Calculated properties

Compound & Space group & Method & Result \\
\hline
Ba₅Re₃O₁₅Cl & P6₃cm & r2SCAN & density 6.21 g/cc; decomposition energy ΔEd (compound minus competing phases) -87 meV per atom; crystal binding energy relative to isolated atoms 5.79 eV atom⁻¹ \\
YMnGa & Imma & r2SCAN & density 6.04 g/cc; decomposition energy ΔEd (compound minus competing phases) 57 meV per atom; crystal binding energy relative to isolated atoms 3.85 eV atom⁻¹; DOS(EF) 0.65 per eV per atom \\